We ran r2SCAN+rVV10 on a Si atom (in Cl2HOSi; bonded to O and 2 Cl, and to O of the surface) of the adsorbed product of the step O-SiCl3* + H2O → O-SiCl2(OH)* + HCl (earlier: SiCl4 binds at O-H and loses Cl as HCl) on α-cristobalite SiO$_2$(101) slab with single (Q3) silanols at a coverage of 4.9 nm⁻² (adsorbate coverage of 0.61 per nm²) (remark: the product may have lower forms) and found that its Si-O bond distance is 1.62 angstrom, its minimum Si–Cl bond length is 2.02 angstrom, its maximum Si–Cl bond length is 2.03 angstrom, its Si(adsorbate)-O(surface) bond distance is 1.60 angstrom and its height above the topmost non-hydrogen atom of the adsorbate-free surface is 1.2 angstrom.